{"formula": "Ir4Ni4Pd", "sg": "I4/mmm", "xc": "GGA-PBEsol", "mean atomic volume [Å^3/atom]": 12.6}
{"formula": "Mg2Zn5FeSe4Te4", "sg": "#8", "case": "close dopant pair", "xc": "GGA-PBEsol", "remark": "doubtful: the cells may differ in a second way, such as a distortion that only some of them made, so their differences needn't come from the stated change", "E(pair) − E(isolated defects) [eV]": -0.038}